{"formula": "the gas-phase dissociative ionization e⁻ + ReOCl → ReO + Cl⁺ + 2 e⁻", "xc": "r²SCAN-D4//ωB97X-D3(BJ)", "remark": "not checked against measurements; a ground state's spin is unsure; lacks the spin-orbit correction", "Eth (thermochemical, 0 K) [eV]": 17.88}